Computed values

Q: What does HSE06 hybrid DFT give for Al on Hf's site next to a vacancy of O in HfO2 (Pca21) (charge 0, spin 1/2, on the O site with 4 Hf at a mean 2.18 Å, about C1 symmetry, nucleus: Hf with 6 O at 2.03 to 2.25 Å, 3.42 Å from the atom with the most spin) (remark: hardly checked against measurements for such a metal; the electron may be partly the host's own; the orbital term is left out, and may be large; the isotropic part lacks core polarization)?
A: The principal ¹⁷⁷Hf hyperfine value (smallest in size) is 14.9 MHz, the principal ¹⁷⁷Hf hyperfine value (middle in size) is 18.0 MHz and the principal ¹⁷⁷Hf hyperfine value (largest in size) is 37.7 MHz.